Calculated properties

## B2AsSb [P-4m2]
GLLB-SC results
theoretical bandgap energy: 1.2 eV